DFT results

crystal; space group; case; method; remark; result
InBiO4; Cmmm; +1.5% biaxial strain in the (001) plane, other dimensions held; r2SCAN; without LO-TO splitting; top optical phonon 645 cm⁻¹
ZrRuRhZn; Pmmm; -; SevenNet-l3i5 (machine-learned potential); -; lowest optical phonon at the zone centre (negative if imaginary) 123.5 cm⁻¹
YScCS; P-6m2; -; HISS; -; bulk modulus 127 GPa
Ga2PbBr6; R3; (0001) plane strained biaxially by -4.5%; r2SCANh; -; computed smallest direct gap 3.750 eV